[r²SCAN] AgScTe2 (space group I-42d): V/N = 34.1 A^3/atom
[r2SCAN+D3(BJ)] TiSn2Te6 (space group R-3): calculated band gap = 0.00 eV